a free-standing (111) film of 5 cation layers cut from monoclinic (P21/c) HfO2, with 3 HCl taken up on each face per 49 Å² cell by r2SCAN+rVV10 (remark: not checked against measurements; sensitive to the arrangement of H) -> mean bond length of Cl bound to 1 cation (at the face with the lower vacuum level) 2.50 Å, mean Bader charge of Cl bound to 1 cation (at the face with the lower vacuum level) -0.69 e, ⟨M–Cl⟩ bond length of 2-coordinated Cl at the lower-vacuum-level termination 2.69 Å, avg. Cl Bader charge (bound to 2 cations, lower-E_vac face) -0.68 e, ⟨M–O⟩ bond length of 3-coordinated O at the lower-vacuum-level termination 2.09 Å, avg. O Bader charge (bound to 3 cations, lower-E_vac face) -1.29 e